formula, space group, system, theory, remark, result
NH-terminated TiN(111) (1 ML of NH on the sites of the next N layer), -, "surface N atom (bonded to 3 Ti, and to Ti of the adsorbate; level with the adsorbate-free surface's top heavy atom) beside the adsorbed product of the step N-H* + TiI4 → N-TiI3* + HI, coverage 1.08 per nm²", r²SCAN on r²SCAN+rVV10 geometries, an idealized termination; the product may have lower forms, "Q_Bader of N (ground state) -1.49 e; N Bader charge (core-hole state, incl. hole charge) -1.32 e"
bare GaN(10-10), -, "surface N atom (bonded to 3 Ga, and to C of the adsorbate; 0.1 Å below the adsorbate-free surface's top heavy atom) beside intact adsorbed HCOOH, coverage 1.01 per nm²", r²SCAN on r²SCAN+rVV10 geometries, "at best metastable, as a reacted form is lower", "Q_Bader of N (ground state) -1.44 e; N Bader charge (core-hole state, incl. hole charge) -1.26 e"
β-silicon nitride, -, "titanium–germanium complex (Ti_Si–Ge_Si), charge 0", DFT (r2SCAN), -, "N Bader charge (one atom, 4.4 Å from the defect center) -2.33 e"
surface-hydroxylated (0001) α-Al2O3 (areal density of bridging OH = 15.3 nm⁻²), -, "N atom (in a molecule with no bond to the surface; bonded to C and W; one of 2 alike) of intact adsorbed W(NtBu)2(NMe2)2, coverage 0.73 per nm²", r²SCAN on r²SCAN+rVV10 geometries, -, "Q_Bader of N (ground state) -1.25 e; N Bader charge (core-hole state, incl. hole charge) -1.13 e; number of electrons gained by the adsorbate on core-hole formation from Bader analysis, which overestimates the charge transfer 0.06"
"H-terminated diamond(111) surface, one H atom per outermost C atom", -, "N atom (in C6H18HfN3; bonded to 2 C and Hf; one of 3 alike) of the adsorbed product of the step C-H* + Hf(NMe2)4 → C-Hf(NMe2)3* + HNMe2, coverage 1.14 per nm²", r²SCAN on r²SCAN+rVV10 geometries, the product may have lower forms, "Q_Bader of N (ground state) -1.30 e; N Bader charge (core-hole state, incl. hole charge) -1.20 e; number of electrons gained by the adsorbate on core-hole formation from Bader analysis, which overestimates the charge transfer 0.20"
α-cristobalite SiO2(101) with 4.9 Q³ silanols/nm², -, "N atom (in C6H16HfN2O; bonded to 2 C and Hf; N-C 1.44 to 1.45 Å, N-Hf 2.16 Å) of the adsorbed product of the step O-Hf(NEtMe)3* + O → O-HfO(NEtMe)2* + NEtMe (earlier: Hf(NEtMe)4 binds at O-H and loses NEtMe as HNEtMe), coverage 0.61 per nm²", r²SCAN on r²SCAN+rVV10 geometries, the product may have lower forms, Q_Bader of N (ground state) -1.07 e; ground-state μ_spin(N) 0.46 μB
hydroxylated (001) face of anatase-phase TiO2 bearing 4.7 terminal OH groups per square nanometer, -, "N atom (bonded to 2 C, and to Ti of the surface) of intact adsorbed pyridine, coverage 0.78 per nm²", r²SCAN on r²SCAN+rVV10 geometries, the real surface's full reconstruction is left out, "Q_Bader of N (ground state) -1.35 e; N Bader charge (core-hole state, incl. hole charge) -1.20 e; number of electrons gained by the adsorbate on core-hole formation from Bader analysis, which overestimates the charge transfer 0.17"
HZO (HfZrO4), "Pc, monoclinic", "yttrium–nitrogen complex (Y_Zr–N_O), polar orthorhombic phase, Hf and Zr in alternate (001) planes, charge 0, on the O site with 2 Hf at 2.04 to 2.13 Å and 1 Zr at 2.17 Å, atom: N with 1 O at 1.55 Å, 2 Hf at 2.13 to 2.14 Å, 1 Y at 2.41 Å and 1 Zr at 2.83 Å, part of the defect", DFT (r2SCAN), -, QTAIM atomic charge of N in the ground state -1.00 e
molybdenum disilicide (MoSi2), "I4/mmm, tetragonal", "cleavage along a (001) plane doped with N at Si sites, C11b structure, 2.44 N per nm² or 1 per 4 primitive cells of the plane, neutral cell, cut between atomic planes 1.33 Å apart, with Si outermost on both sides, with N on the relaxed surface after cleaving", DFT (r2SCAN), -, partial charge on nitrogen from Bader analysis -1.66 e; shortest nitrogen-silicon distance 1.823 Å; height of nitrogen relative to the outermost substrate atom -0.86 Å
clean cubic TaN(100) in a distorted geometry, -, "surface N atom (bonded to 5 Ta, and to Co of the adsorbate; 0.5 Å below the adsorbate-free surface's top heavy atom) beside intact adsorbed CoCp2, coverage 0.65 per nm²", r²SCAN on r²SCAN+rVV10 geometries, "the thin slab distorts; the surface is metastable, as it has a lower form; partly dissociated, with a bond stretched by over 18%", "Q_Bader of N (ground state) -1.68 e; N Bader charge (core-hole state, incl. hole charge) -1.41 e"
"amorphous Si2N2O surface bearing 1.7 NH2, 3.4 OH and 3.4 NH nm⁻²", -, "surface N atom (bonded to 2 H and 2 Si; donating an H bond to Br, donating an H bond to N; 2.1 Å below the adsorbate-free surface's top heavy atom) beside reacted HBr (split into Br (with no bond to the surface) and H (on N)), coverage 0.85 per nm²", r²SCAN on r²SCAN+rVV10 geometries, "one small patch, and a learned potential made the glass; the surface is metastable, as it has a lower form; other products may be lower", "Q_Bader of N (ground state) -1.86 e; N Bader charge (core-hole state, incl. hole charge) -1.56 e"